r2SCAN meta-GGA predicts that the (101) facet of MgZnTiGeN4 (I-4, No. 82) (remark: may be polar) has a specific surface energy of 2.3 J/m².